Simulation summary

1. bare α-quartz SiO2(0001), siloxane-reconstructed, one impact of a neutral 25 eV Ne atom, incident along the normal, aimed at a point 0.1 Å from the highest Si atom, on a line that passes 1.57 Å from O at the top and 1.51 Å from O 0.1 Å below the top, slab at 0 K, depths below the host's highest atom, negative above it: r²SCAN molecular dynamics (remark: one trajectory, not a mean) distance between the projectile and the closest atom at time 36.2 fs 2.67 Å, distance between the projectile and the closest atom at time 44.9 fs 3.33 Å
2. pristine Si0.5Ge0.5(100) in the p(2×2) asymmetric-dimer configuration, one impact of a neutral 50 eV Ar atom, normal incidence, aimed at a point 0.1 Å from the middle of the widest gap between the top atoms, trajectory passing 0.51 Å from a Ge atom 2.9 Å below the top and 1.52 Å from a Ge atom 4.3 Å below the top, slab at 0 K, depth measured down from the host's highest atom, negative above it: r²SCAN molecular dynamics (remark: one trajectory, not a mean) distance between the projectile and the closest atom at time 0.8 fs 3.89 Å, distance between the projectile and the closest atom at time 5 fs 3.56 Å, distance between the projectile and the closest atom at time 9.2 fs 3.04 Å, distance between the projectile and the closest atom at time 13.4 fs 2.60 Å, distance between the projectile and the closest atom at time 17.7 fs 2.25 Å, distance between the projectile and the closest atom at time 22.2 fs 1.88 Å